Calculated properties

When the reaction [C4H9S]* + ZnEt2 → Et* + [C4H9S]ZnEt (ZnEt2 = diethylzinc) at a full inhibitor layer of butanethiol (bound by BuSH + OH* → C4H9S* + H2O; 3.3 per nm²), less one molecule per cell, on OH-terminated amorphous HfO$_2$ (6.7 OH nm⁻²) (supercell area 1.19 nm², p$_{gas}$ = 10 Pa) is calculated with transition-state theory on optB88-vdW//r²SCAN+rVV10 (remark: not checked against measurements; one patch of a glass that a learned potential made; the product can fall back, so it assumes a further step that takes 1 s; with estimated vibrations), the log10 of the net rate per site in s⁻¹, ignoring competing reactions (150 °C) is -15.8, the log10 of the net rate per site in s⁻¹, ignoring competing reactions (250 °C) is -13.5 and the log10 of the net rate per site in s⁻¹, ignoring competing reactions (350 °C) is -10.6.
When the reaction C2H5S* → C2H4 + S* + H* at a full inhibitor layer of ethanethiol (bound by EtSH → C2H5S* + ½ H2; 5.0 per nm²) on bare TiN(100) slab (1.78 nm² supercell) is calculated with transition-state theory on optB88-vdW//r²SCAN+rVV10 (remark: r2SCAN+rVV10 missed its lab check on layers' densities and losses; the loss may only thin the layer; with estimated vibrations), the log10 of the net rate per site in s⁻¹, ignoring competing reactions (150 °C) is -13.1, the log10 of the net rate per site in s⁻¹, ignoring competing reactions (250 °C) is -8.0, the log10 of the net rate per site in s⁻¹, ignoring competing reactions (350 °C) is -4.6 and the log10 of the net rate per site in s⁻¹, ignoring competing reactions (450 °C) is -2.1.
When the reaction C8H17S* + H2 → OctSH + H* at a full inhibitor layer of 1-octanethiol (bound by OctSH → C8H17S* + ½ H2; 5.7 per nm²) on Ru (0001), bare (supercell area 1.57 nm², p$_{gas}$ = 10 Pa) is calculated with transition-state theory on rev-vdW-DF2//r²SCAN+rVV10 (remark: r2SCAN+rVV10 missed its lab check on layers' densities and losses; a lower path may exist; the loss may only thin the layer), the log10 of the net rate per site in s⁻¹, ignoring competing reactions (150 °C) is -22.0, the log10 of the net rate per site in s⁻¹, ignoring competing reactions (250 °C) is -16.0, the log10 of the net rate per site in s⁻¹, ignoring competing reactions (350 °C) is -11.9 and the log10 of the net rate per site in s⁻¹, ignoring competing reactions (450 °C) is -8.9.
We ran transition-state theory on r²SCAN+rVV10 on the reaction Zr(NMe2)4 → Zr(NMe2)4* (between the inhibitors; Zr(NMe2)4 = tetrakis(dimethylamido)zirconium) at a full inhibitor layer of butanethiol (bound by BuSH + OH* → C4H9S* + H2O; 3.0 per nm²), less one molecule per cell, on hydroxylated monoclinic ZrO2(-111), with 4.5 bridging OH per nm² (1.33 nm² cell, gas at 10 Pa) (remark: not checked against measurements; a lower path may exist; from a constrained structure, not a true saddle; the product can fall back, so it assumes a further step that takes 1 s; the top may be a constrained point on the way into the layer; with estimated vibrations) and found that its log10 of the net rate per site in s⁻¹, ignoring competing reactions (150 °C) is 0.3, its log10 of the net rate per site in s⁻¹, ignoring competing reactions (250 °C) is -3.5 and its log10 of the net rate per site in s⁻¹, ignoring competing reactions (350 °C) is -6.4.
When the reaction O-[C3H9Si]* + LaCp3 → O-La(C5H5)2* + [C3H9Si]C5H5 (LaCp3 = tris(cyclopentadienyl)lanthanum) at a full inhibitor layer of (dimethylamino)trimethylsilane (bound by SiMe3(NMe2) + H* → SiC3H9* + C2H7N; 2.8 per nm²) on OH-terminated amorphous SiO$_2$ (4.1 OH nm⁻²) (supercell area 1.45 nm², p$_{gas}$ = 10 Pa) is calculated with transition-state theory on HSE06-D3(BJ)//r²SCAN+rVV10 (remark: not checked against measurements; a higher saddle may lie on the way; from a constrained structure, not a true saddle; one patch of a glass that a learned potential made; the slab has a lower form; the true top may be higher; with estimated vibrations), the log10 of the net rate per site in s⁻¹, ignoring competing reactions (150 °C) is -22.2, the log10 of the net rate per site in s⁻¹, ignoring competing reactions (250 °C) is -18.3 and the log10 of the net rate per site in s⁻¹, ignoring competing reactions (350 °C) is -15.6.
When the reaction MoO2Cl2 → MoO2Cl* + Cl* at a full inhibitor layer of (dimethylamino)trimethylsilane (bound by SiMe3(NMe2) → SiC5H14N* + ½ H2; 1.9 per nm²) on Cu (110), bare (supercell area 1.08 nm², p$_{gas}$ = 10 Pa) is calculated with transition-state theory on optB88-vdW//r²SCAN+rVV10 (remark: not checked against measurements; from a constrained structure, not a true saddle; the product can fall back, so it assumes a further step that takes 1 s; the top may be a constrained point on the way into the layer; with estimated vibrations), the log10 of the net rate per site in s⁻¹, ignoring competing reactions (250 °C) is -2.1, the log10 of the net rate per site in s⁻¹, ignoring competing reactions (400 °C) is -2.3 and the log10 of the net rate per site in s⁻¹, ignoring competing reactions (550 °C) is -4.2.
We ran transition-state theory on rev-vdW-DF2//r²SCAN+rVV10 on the reaction HfI4 → HfI3* + I* at a full inhibitor layer of (dimethylamino)trimethylsilane (bound by SiMe3(NMe2) → SiC5H14N* + ½ H2; 2.0 per nm²) on W (110), bare (supercell area 1.48 nm², p$_{gas}$ = 10 Pa) (remark: not checked against measurements; from a constrained structure, not a true saddle; the inhibitors move aside, over an unknown barrier; the rate leaves out the wait in a deeper state, so may be far too fast; the top may be a constrained point on the way into the layer; with estimated vibrations) and found that its log10 of the net rate per site in s⁻¹, ignoring competing reactions (150 °C) is 0.3 and its log10 of the net rate per site in s⁻¹, ignoring competing reactions (250 °C) is -0.4.
We ran transition-state theory on rev-vdW-DF2//r²SCAN+rVV10 on the reaction Hf(NMe2)4 → C8H23HfN4* + H* (by C-H scission; Hf(NMe2)4 = tetrakis(dimethylamido)hafnium) at a full inhibitor layer of pyridine (bound by pyridine → C5H4N* + ½ H2; 4.2 per nm²) on Pt (111), bare (supercell area 1.67 nm², p$_{gas}$ = 10 Pa) (remark: not checked against measurements; a product has no bond to the surface, and might desorb; assumes that the H is carried off; no saddle was found; the inhibitors move aside, over an unknown barrier; the products lie above the transition state; with estimated vibrations) and found that its log10 of the net rate per site in s⁻¹, ignoring competing reactions (150 °C) is -17.2, its log10 of the net rate per site in s⁻¹, ignoring competing reactions (250 °C) is -14.8 and its log10 of the net rate per site in s⁻¹, ignoring competing reactions (350 °C) is -13.2.